Computed values

Calculations on InGeTe (R-3m) with MACE-MPA-0+D3(BJ) (machine-learned potential) yield a K0 of 26 GPa.
With PET-OMat-S (machine-learned potential), we obtain for Fe₂Ca₂P₂CN (Imma, orthorhombic) a K0 of 119 GPa.
With PET-MAD-S 1.6 (machine-learned potential), we obtain for ordered Ga₀.₅Al₀.₃₇₅In₀.₁₂₅As₀.₇₅Sb₀.₂₅ (Cm, monoclinic) a K0 of 60 GPa.
With Stillinger-Weber (force field), we obtain for Zn₇S₃TeSe₃ (Cm, monoclinic) a K0 of 81 GPa.